First-principles data

Si(110) with adsorbed H covering the rest of the surface, band of the bend of SiH bonded to Ge (mixed with the bend of SiH bonded to three Si; one mode per cell) at the reacting site after the step SiH3* → SiH* + H2(g) (at two bonded surface atoms (Ge-SiH3 and Ge-H)), 1.3 nm² cell by r2SCAN+rVV10 (remark: the product may have lower forms) -> assigned motion's contribution to the vibrational band 54 %